First-principles data

Task: estimate the r²SCAN+rVV10 result for a tetragonal Zn3P2(100)/tetragonal HgCdTe2(100) [zincblende (110)] junction.
Answer: interface separation energy 0.619 J/m2, shortest interfacial contact distance 2.50 Å and interfacial dipole shift 0.343 eV

Task: estimate the r²SCAN+rVV10 result for an orthorhombic AuSn4(010)/PbFCl-type LaSF(001) junction (remark: this method failed a lab check: work of separation).
Answer: interface separation energy 0.504 J/m2

Task: estimate the r²SCAN+rVV10 result for a monoclinic As2Se3(010)/hexagonal WSe2(0001) junction.
Answer: interface separation energy 0.290 J/m2, shortest interfacial contact distance 3.33 Å and interfacial dipole shift 0.0397 eV

Q: What does r²SCAN+rVV10 give for a fluorite-type NiSi2(111)/cubic Fe(110) junction?
A: The interface separation energy is 3.59 J/m2, the shortest interfacial contact distance is 2.25 Å and the work function of NiSi2 minus that of Fe is -0.349 eV.